Simulation summary

Crystal	Symmetry	Functional	Result
MnPO4	C2/c	r2SCAN+U	minimum phosphorus–oxygen bond distance d_min 1.52 angstrom; minimum manganese–oxygen bond distance d_min 1.88 angstrom
orthorhombic ZrVCo	#74	DFT-r2SCAN	V–V nearest-neighbor distance 2.45 angstrom; minimum vanadium–cobalt bond distance d_min 2.51 angstrom; minimum zirconium–cobalt bond distance d_min 2.91 angstrom